Compound & System & Method & Remark & E_opt(0 → -1) above EV of 4H-SiC [eV] & Relaxation energy after the vertical transition from charge 0 to -1 [eV] & E_opt(-1 → 0) above EV of 4H-SiC [eV] & Relaxation energy after the vertical transition from charge -1 to 0 [eV] & ΔQ (0/-1) [amu^½ Å] \\
\hline
interstitial hydrogen near the 4H-SiC(11̄00)/SiO₂ interface & on the a-SiO₂ side, 1.8 Å from interface 2, bonds to O: 1 at charge +1, 1 at charge -1 & HSE & one site in one model; involves a charge that breaks a bond of the interface's own; the H stays a proton, with its electrons on the stack's own atoms; this method missed its lab check & 2.53 & 1.02 & 0.63 & 0.88 & 2.3 \\